Calculated properties

Crystal  Space group  Functional  Result
BaScSe2  R-3m, no. 166  PET-OMat-S (machine-learned potential)  mean atomic volume 27.3 Å³ per atom
Tl3SCl  C2/m, no. 12  HSE06 hybrid DFT  theoretical bandgap energy 0.59 eV